Calculated properties

1. akimotoite (MgSiO3) (R-3), Br substituting for O, 16.7% Br: r2SCAN calculated energy gap between occupied and unoccupied states 1.060 eV
2. CsHg2InSe4 (I222), Au substituting for Hg, 1 in 8: LDA (remark: doubtful: the moment doesn't fit the electron count, so bands are partly filled on this k-mesh) total magnetization of the cell 0.795 μB, largest on-site spin moment 0.131 μB
3. MgCdHgS₃ (magnesium cadmium mercury sulfide) (P3m1), Cu substitutional on Hg (CuHg) (site 2 of 2), substituted fraction x = 1/6: r²SCAN+D3(BJ) (remark: doubtful: the moment doesn't fit the electron count, so bands are partly filled on this k-mesh) total magnetization of the cell 0.556 μB, largest on-site spin moment 0.222 μB
4. intermetallic Hf₆Zr₂Mn (P6̄2m), Ti substitutional on Zr (TiZr), substituted fraction x = 1/6: r2SCAN substitution energy E_sub -0.14 eV
5. IrSF (P3m1), two-dimensional (2D) nanosheet, number of layers: 1: rVV10 (remark: doubtful) IP 5.76 eV
6. BaSr₂TeS₂ (Cc): PBEsol static dielectric constant 15.6
7. HfCo₄Ge₆ (hafnium cobalt germanide) (I4̄2m): PBEsol B_0 157 GPa
8. Mg₂GeSiO₆ (P2₁/c), (010) surface plane, 7.6-Å-thick slab: HISS calculated minimum vertical band gap 5.518 eV
9. Fe5Pt4Pd (C2/m), neutral Pd-on-Pt antisite (next to 8 Fe and 4 Pt), 30-atom cell, from the pure elements: PBEsol energy of formation 0.31 eV
10. Zr3Co2PdAl3 (P-62m), (10-10) surface, 6.0 Å film: LDA electronic density of states near the Fermi level (within about 0.2 eV) 1.061 states/eV per atom
11. Ge₂Si₁₃As (P1), dopants far apart: PBEsol (remark: doubtful) pair interaction energy (negative = attractive) 0.006 eV
12. InAl₂As₂Sb (I4̄m2), (100) surface plane, 10.6-Å-thick slab: LDA electron affinity (EA) 4.36 eV
13. Sn₃Ge₃Se₅Te (P3m1), Pb substitutional on Sn (PbSn) (site 2 of 3), substituted fraction x = 1/9: HSE06 (remark: doubtful: it includes the strain energy of another functional's geometry) substitution energy E_sub -0.31 eV
14. SrN6 (Fddd), S substituting for N (3-fold site), 1 in 36: r2SCAN lattice parameter a 6.140 angstrom, unit-cell edge length b 11.66 angstrom, c-axis lattice parameter 11.95 angstrom, average nearest-neighbor distance at the doped site 1.736 angstrom, relative change in mean atomic volume 2.507 %
15. Cs₂PoI₆ (Fm3̄m), (111) surface plane, 13.5-Å-thick slab: r2SCAN surface energy σ 0.06 J/m2
16. Ni2SiO4 (Fd-3m), C substituting for Si, 1 in 4: r2SCAN lattice parameter a 7.949 angstrom, doped-site bond distance d_avg, averaged over the 4 nearest neighbours 1.435 angstrom, relative change in mean atomic volume -3.410 %
17. SrIr2CuGa4 (R-3m), (11-20) surface, 8.5 Å film: PBEsol surface energy σ 1.12 J/m2
18. Mg3Y3PdCu2 (P-62m), (10-10) surface, 6.4 Å film: SevenNet-0 (machine-learned potential) surface energy σ 0.91 J/m2
19. MgCu2GeTe4 (I-42m): r²SCAN+rVV10 (remark: doubtful: it includes the strain energy of another functional's geometry) formation enthalpy -0.31 eV atom⁻¹
20. intermetallic Ag₂Al (C2/m), (100) surface plane, 19.8-Å-thick slab: r²SCAN+rVV10 work function φ 4.35 eV
21. ordered InP₀.₄Sb₀.₆ (Cm): r2SCAN lattice parameter a 7.705 angstrom, unit-cell edge length b 4.454 angstrom, c-axis lattice parameter 18.43 angstrom
22. intermetallic Au₂Ag₁₂In₅ (C2/m): HSE06 electronic density of states near the Fermi level (within about 0.4 eV) 0.225 states/eV per atom
23. Hf4CuZn (P4/mcc), (101) surface, 3.9 Å film: PBEsol surface energy σ 1.96 J/m2
24. cuprous nitrate (R3̄c), Si substitutional on N (SiN), substituted fraction x = 1/8: HSE06 (remark: doubtful: it includes the strain energy of another functional's geometry) substitution energy E_sub -5.98 eV
25. Ca3PClIBr (Pmmm): PBEsol calculated band gap 1.30 eV
26. Li₃LaAs₂ (lithium lanthanum arsenide) (P3̄m1), (101̄0) surface plane, 14.9-Å-thick slab: PBEsol IP 3.92 eV
27. intermetallic SrPd₂Au₄ (I4/mmm), (100) surface plane, 7.0-Å-thick slab: r2SCAN surface energy σ 1.03 J/m2
28. Mg₂Ru₂P (magnesium ruthenium phosphide) (P4/mbm), (100) surface plane, 9.0-Å-thick slab: r2SCAN work function φ 3.54 eV
29. NaLi₃NpO₅ (sodium lithium neptunium oxide) (Cm): HSE06 net magnetic moment μ 0.10 μB per atom
30. Y₃ZnN (yttrium zinc nitride) (Cmcm), (100) surface plane, 5.3-Å-thick slab: HSE06 (remark: doubtful: it includes the strain energy of another functional's geometry) surface energy σ 1.23 J/m2
31. Mg3Y3Au2Cu (P31m), neutral Au vacancy, 27-atom cell: PBEsol electronic density of states near the Fermi level (within about 0.4 eV) 0.772 states/eV per atom
32. Ti₃InN (titanium indium nitride) (Pm3̄m), Si substitutional on Ti (SiTi), substituted fraction x = 1/24: SevenNet-l3i5 (machine-learned potential) substitution energy E_sub 1.83 eV